First-principles data

Within PBE0, BaY2O4 [Pnma] is found to have an optical dielectric constant of 3.80, a lowest optical phonon frequency at Γ of 55 cm^-1 and a highest zone-centre vibrational frequency including the LO shift of 590 cm^-1.
beta-magnesium molybdate [C2/m, No. 12] was studied in r²SCAN, where its optical dielectric constant equals 3.17, its lowest optical phonon frequency at Γ equals 41 cm^-1, its highest zone-centre vibrational frequency including the LO shift equals 1025 cm^-1 and its average frequency of the IR-active modes equals 319 cm^-1.